DFT results

DFT (r2SCAN) predicts that H_i near the a-SiO2/a-InGaZnO4 interface (4.1 Å into the amorphous SiO2 from interface 2, bonded to 1 O at charge +1, bonded to 1 Si at charge -1) (remark: one site in one model; a metastable level in HSE06; not converged with the cell's size; the same calculation in HSE06 missed its lab check) has a (0/-1) charge transition level above the VBM of amorphous InGaZnO4 of 1.51 eV.